Task: estimate the r2SCAN meta-GGA result for orthorhombic ordered NbSn1.5Ge0.5 (Fdd2, orthorhombic) (+1.2% uniaxial strain along [001]).
Answer: density of electronic states g(E) within roughly 0.4 eV on either side of the Fermi level 0.491 states/eV per atom, strain-induced change in total energy 1.388 meV/atom and σ (uniaxial, tension positive) 1.416 GPa

Task: estimate the OFR2 result for rhombohedral Al4Ti3C6 (R-3m, rhombohedral).
Answer: density of electronic states g(E) within roughly 0.4 eV on either side of the Fermi level 0.165 states/eV per atom

Task: estimate the HSE06 hybrid DFT result for monoclinic Ti2Ta3Si4 (P2_1/c, monoclinic) (on the lattice of Hf2Ta3Si4).
Answer: density of electronic states g(E) within roughly 0.4 eV on either side of the Fermi level 0.334 states/eV per atom

Task: estimate the TASK result for hexagonal TiCr2AlC2 (P6_3/mmc, hexagonal).
Answer: density of electronic states g(E) within roughly 0.4 eV on either side of the Fermi level 0.412 states/eV per atom, spin polarisation near the Fermi level 34.31 % and maximum local spin moment 2.157 μB

Q: What does v2-sregTM give for trigonal Sr6AgPt (P-3, trigonal)?
A: The density of electronic states g(E) within roughly 0.4 eV on either side of the Fermi level is 0.822 states/eV per atom.

Task: estimate the GGA-PBEsol result for monoclinic Ru6Al4SiGe (C2/m, monoclinic) (+1% uniaxial strain along [100], other dimensions held).
Answer: density of electronic states g(E) within roughly 0.4 eV on either side of the Fermi level 0.573 states/eV per atom, strain-induced change in total energy 1.550 meV/atom and σ (uniaxial, tension positive) 3.863 GPa

Task: estimate the r2SCAN meta-GGA result for monoclinic Sc2CrMnCSi2 (Cm, monoclinic) (Cm order with 33% unlike pairs) (remark: doubtful).
Answer: density of electronic states g(E) within roughly 0.4 eV on either side of the Fermi level 0.471 states/eV per atom, spin polarisation near the Fermi level 6.91 %, maximum local spin moment 2.008 μB and relative energy vs. the Cm ordering with 100% heteroatomic pairs 12.56 meV/atom

Task: estimate the GGA-PBEsol result for orthorhombic Ni2In (Pnma, orthorhombic) (+1.5% uniaxial strain along [001], other dimensions held).
Answer: density of electronic states g(E) within roughly 0.4 eV on either side of the Fermi level 0.799 states/eV per atom, strain-induced change in total energy 2.185 meV/atom and σ (uniaxial, tension positive) 3.594 GPa

Q: What does HSE06 hybrid DFT give for orthorhombic Au7AgCuSn3 (Imm2, orthorhombic)?
A: The density of electronic states g(E) within roughly 0.4 eV on either side of the Fermi level is 0.271 states/eV per atom.

Q: What does r²SCAN+rVV10 give for trigonal Hf3Ti2Se9Te (P3m1, trigonal) (at 1.5 GPa)?
A: The density of electronic states g(E) within roughly 0.4 eV on either side of the Fermi level is 0.210 states/eV per atom.

Task: estimate the vdW-DF-C09 result for monoclinic HfTaPt2S8 (P2/m, monoclinic).
Answer: density of electronic states g(E) within roughly 0.4 eV on either side of the Fermi level 0.377 states/eV per atom

Q: What does v2-sregTM give for monoclinic Ti8C2N3 (C2/m, monoclinic)?
A: The density of electronic states g(E) within roughly 0.4 eV on either side of the Fermi level is 0.519 states/eV per atom.

Q: What does GGA-PBEsol give for MgPd4Zn2Ga (P4/mmm) (remark: doubtful: it relaxed to a cell whose proportions differ from the given one's by over 8%)?
A: The density of electronic states g(E) within roughly 0.4 eV on either side of the Fermi level is 0.297 states/eV per atom.

Task: estimate the HISS result for monoclinic CoPtAl2 (P2_1, monoclinic).
Answer: density of electronic states g(E) within roughly 0.4 eV on either side of the Fermi level 0.151 states/eV per atom, spin polarisation near the Fermi level -33.89 % and maximum local spin moment 1.562 μB

Task: estimate the GGA-PBEsol result for monoclinic K4NiO4 (C2/m, monoclinic) (no spin).
Answer: density of electronic states g(E) within roughly 0.4 eV on either side of the Fermi level 1.193 states/eV per atom and relative energy E_rel (FM-initialized state taken as zero) 333.6 meV per Ni atom

Task: estimate the GGA-PBEsol result for trigonal Ta2MoSi2C5 (P3m1, trigonal) (P3m1 order with 0% unlike pairs).
Answer: density of electronic states g(E) within roughly 0.4 eV on either side of the Fermi level 0.367 states/eV per atom and relative energy vs. the P3m1 ordering with 43% heteroatomic pairs -93.24 meV/atom

Task: estimate the r²SCAN+rVV10 result for monoclinic TaSn3S6Se2 (Pm, monoclinic) (remark: doubtful: the average over energy may be far from the value at the Fermi level itself, and can even change the other way).
Answer: density of electronic states g(E) within roughly 0.4 eV on either side of the Fermi level 0.169 states/eV per atom

Task: estimate the GFN1-xTB (tight binding) result for monoclinic Nb2Mo3Se10 (Cm, monoclinic) (-3.6% biaxial strain in the (001) plane, other dimensions held) (remark: doubtful: it relaxed to a cell whose proportions differ from the given one's by over 8%).
Answer: density of electronic states g(E) within roughly 0.4 eV on either side of the Fermi level 0.577 states/eV per atom, strain-induced change in total energy 24.97 meV/atom and mean biaxial stress (tension positive) -7.021 GPa

Task: estimate the r2SCAN meta-GGA result for cubic FeIr3 (Pm-3m, cubic).
Answer: density of electronic states g(E) within roughly 0.4 eV on either side of the Fermi level 0.903 states/eV per atom and maximum local spin moment 3.092 μB

Task: estimate the vdW-DF2 result for Pb2IrO4 (P4/mmm).
Answer: density of electronic states g(E) within roughly 0.4 eV on either side of the Fermi level 0.784 states/eV per atom

Task: estimate the r2SCAN meta-GGA result for triclinic Zn2SnPbAs2Sb2 (P1, triclinic).
Answer: density of electronic states g(E) within roughly 0.4 eV on either side of the Fermi level 0.141 states/eV per atom and ΔE vs. C2 order 15.17 meV/atom

Q: What does GGA-PBEsol give for Rh6CuNiAl4 (I4/mmm) (+1.2% biaxial strain in the (001) plane)?
A: The density of electronic states g(E) within roughly 0.4 eV on either side of the Fermi level is 0.706 states/eV per atom, the spin polarisation near the Fermi level is -22.84 %, the maximum local spin moment is 0.794 μB, the strain-induced change in total energy is 3.391 meV/atom and the mean biaxial stress (tension positive) is 3.542 GPa.

Task: estimate the DFT-LDA result for Nb2WSi3C6 (P3m1).
Answer: density of electronic states g(E) within roughly 0.4 eV on either side of the Fermi level 0.294 states/eV per atom

Q: What does r²SCAN+rVV10 give for tetragonal Re3Pt12Co (P4/mmm, tetragonal)?
A: The density of electronic states g(E) within roughly 0.4 eV on either side of the Fermi level is 0.955 states/eV per atom, the spin polarisation near the Fermi level is -1.70 % and the maximum local spin moment is 2.106 μB.